DFT results

| formula | space group | system | measured | theory | ΔE_f [eV atom⁻¹] |
|---|---|---|---|---|---|
| potassium silver carbide (KAgC) | C2/m | spin polarisation off | - | DFT (r2SCAN) | 0.33 |
| CaF2 (calcium fluoride) | P-31m | - | CaF2 (Fm-3m): formation enthalpy -1215 kJ/mol (298.15 K) | r2SCAN+U | -4.14 |